First-principles data

GGA-PBEsol run on Cu2NiO2 (C2/c), spins up-up-down-down finished: net spin moment = 0.0 μB/atom
LDA+U run on Sc2CuGeO5 (P3m1) finished: net spin moment = 0.0 μB/atom
optB88-vdW run on Co4IrAl5 (P4/mmm) (remark: doubtful) finished: net spin moment = 0.0 μB/atom
MVS run on Nb3WFe2 (P4/mmm), FM finished: net spin moment = 0.5 μB/atom
r²SCAN run on Pt3Ni4Si (P4/mmm), at 9 GPa finished: net spin moment = 0.3 μB/atom
PBEsol+SOC run on rhenium hexachloride (P-31m), -2% (0001) biaxial strain finished: net spin moment = 0.1 μB/atom
HSE run on Fe3Au5 (P2/m), cell parameters taken from Fe3Ir5 finished: net spin moment = 0.0 μB/atom
r²SCAN run on FeRh7 (I4/mmm) finished: net spin moment = 0.5 μB/atom
GGA-PBEsol run on Sr2VGeO6 (Fm-3m), +0.75% shear deformation between [001] and [110] finished: net spin moment = 0.1 μB/atom
r²SCAN run on Ba3HfTiMnO9 (P3m1) finished: net spin moment = 0.2 μB/atom
r²SCAN run on MnCr2SnSe6 (R3) finished: net spin moment = 1.1 μB/atom
r²SCAN run on UPt2Sn (P63/mmc), +2.4% biaxial (0001) strain at constant perpendicular cell length finished: net spin moment = 0.5 μB/atom
r2SCANh run on Sr2CrTaO6 (P4/mbm) (remark: not the ground state) finished: net spin moment = 0.3 μB/atom
mBEEF run on FeAu (P4/mmm) finished: net spin moment = 1.6 μB/atom
HSE run on InNiF6 (R-3), FM finished: net spin moment = 0.1 μB/atom
r²SCAN run on BiMn2F9 (P-3m1) finished: net spin moment = 0.7 μB/atom